Task: estimate the r²SCAN+rVV10 with HSE06 band edges result for single-layer MoSe2/IrO2(110) (remark: this method failed a lab check: a barrier's change between two contacts, against spectra).
Answer: electron barrier 1.47 eV and hole barrier 0.331 eV

Task: estimate the r²SCAN+rVV10 with HSE06 band edges result for monolayer ZrSe3 on Pt(110) (remark: the sheet didn't stay whole; this method failed a lab check: a barrier's change between two contacts, against spectra).
Answer: electron barrier 0.342 eV and hole barrier 0.881 eV

Task: estimate the r²SCAN+rVV10 with HSE06 band edges result for a P-3m1 Ni2In3(10-10) contact on P6_3mc GaN(10-10) (remark: this method failed a lab check: a barrier's change between two metals on one substrate).
Answer: electron barrier 1.50 eV and hole barrier 1.70 eV

Q: What does r²SCAN+rVV10 with HSE06 band edges give for a Fm-3m Cu(111) contact on P6_3/mmc BN(0001) (remark: this method failed a lab check: a barrier's change between two metals on one substrate)?
A: The electron barrier is 2.63 eV and the hole barrier is 2.89 eV.

Task: estimate the r²SCAN+rVV10 with HSE06 band edges result for I4/mcm Ta2Ni(101) on P63mc AlN(10-10) (remark: this method failed a lab check: a barrier's change between two metals on one substrate).
Answer: electron barrier 2.39 eV and hole barrier 3.26 eV

Task: estimate the r²SCAN+rVV10 with HSE06 band edges result for P63/mmc C(0001) on Pnma TlF3(010) (remark: this method failed a lab check: a barrier's change between two metals on one substrate).
Answer: electron barrier -0.329 eV and hole barrier 3.57 eV

Q: What does r²SCAN+rVV10 with HSE06 band edges give for an I4/mmm In(110) contact on P2/c NiWO4(010) (remark: this method failed a lab check: a barrier's change between two metals on one substrate)?
A: The electron barrier is 0.978 eV and the hole barrier is 2.91 eV.

Task: estimate the r²SCAN+rVV10 with HSE06 band edges result for P63/mmc Ti(0001) on P-3m1 Ba5Ta4O15(0001) (remark: this method failed a lab check: a barrier's change between two metals on one substrate).
Answer: electron barrier 0.421 eV and hole barrier 3.93 eV

Q: What does r²SCAN with HSE06 band edges give for an Al contact on CdSe(10-10) (remark: this method failed a lab check: a barrier's change between two contacts on one III–V crystal; this method failed a lab check: a barrier's change between two nitrides or other such compounds on Si or Ge)?
A: The electron barrier is -0.262 eV and the hole barrier is 1.68 eV.
In experiments on Al on CdSe, the Schottky barrier for electrons is 0.98 eV (evaporated film, capacitance measurements).

Task: estimate the r²SCAN with HSE06 band edges result for an Y3Ge5 contact on InAlP2(001) (remark: this method failed a lab check: a barrier's change between two contacts on one III–V crystal; this method failed a lab check: a barrier's change between two nitrides or other such compounds on Si or Ge).
Answer: electron barrier 1.16 eV and hole barrier 1.07 eV

Q: What does r²SCAN+rVV10 with HSE06 band edges give for a Pm-3m Pd3Sn(110) contact on F-43m BAs(110) (remark: this method failed a lab check: a barrier's change between two metals on one substrate)?
A: The electron barrier is 1.44 eV and the hole barrier is 0.315 eV.

Task: estimate the r²SCAN with HSE06 band edges result for a Be contact on Si(110).
Answer: electron barrier 0.255 eV and hole barrier 0.864 eV
As measured, Be on Si has a Schottky barrier for electrons of 0.75 eV (lightly doped n-type, diode saturation current) and a Schottky barrier for holes of 0.56 eV (p-type).

Q: What does r²SCAN+rVV10 with HSE06 band edges give for P4/mmm PdHg(101) on R-3 CaSnF6(11-20) (remark: this method failed a lab check: a barrier's change between two metals on one substrate)?
A: The electron barrier is 1.55 eV and the hole barrier is 6.42 eV.

Task: estimate the r²SCAN+rVV10 with HSE06 band edges result for Fm-3m VN(100) on P4mm BaTiO3(100) (remark: this method failed a lab check: a barrier's change between two metals on one substrate).
Answer: electron barrier 0.166 eV and hole barrier 3.12 eV

Q: What does r²SCAN with HSE06 band edges give for a TiAl contact on BP(001) (remark: this method failed a lab check: a barrier's change between two contacts on one III–V crystal; this method failed a lab check: a barrier's change between two nitrides or other such compounds on Si or Ge)?
A: The electron barrier is 0.912 eV and the hole barrier is 1.04 eV.

Task: estimate the r²SCAN+rVV10 with HSE06 band edges result for an Immm V3B4(001) contact on Pnma BaI2(100) (remark: this method failed a lab check: a barrier's change between two metals on one substrate).
Answer: electron barrier 0.905 eV and hole barrier 2.99 eV